First-principles data

| formula | functional | remark | result |
|---|---|---|---|
| Mo diffusion along the Σ3(112)[11̄0] symmetric tilt GB in fcc Rh | RPBE | the same calculation in r2SCAN missed its lab check | activation energy including any defect formation (along [1-10]) 2.53 eV; activation energy including any defect formation (along [11-1]) 2.64 eV; activation energy in the easiest direction minus the bulk's -1.15 eV; activation energy in the easiest direction minus the bulk's, plus the segregation energy -1.21 eV |
| Mn diffusion along the Σ3(112)[11̄0] symmetric tilt GB in fcc Cu | RPBE | the same calculation in r2SCAN missed its lab check | activation energy including any defect formation (along [1-10]) 1.14 eV; activation energy including any defect formation (along [11-1]) 1.36 eV; activation energy in the easiest direction minus the bulk's -0.51 eV; activation energy in the easiest direction minus the bulk's, plus the segregation energy -0.60 eV |
| Cl diffusion along the Σ7(321)[1̄11] STGB in fcc Ir | r2SCAN meta-GGA | this method missed its lab check | activation energy including any defect formation (along [-111]) 2.29 eV; activation energy including any defect formation (along [1-45]) 2.50 eV; activation energy in the easiest direction minus the bulk's -0.90 eV; activation energy in the easiest direction minus the bulk's, plus the segregation energy -2.96 eV |
| W diffusion along the (101̄3)[12̄10] symmetric tilt grain boundary in hcp Ru | RPBE | the same calculation in r2SCAN missed its lab check | activation energy including any defect formation (along [1-210]) 3.09 eV; activation energy including any defect formation (along [30-3-2]) 4.68 eV; activation energy in the easiest direction minus the bulk's -1.81 eV; activation energy in the easiest direction minus the bulk's, plus the segregation energy -2.06 eV |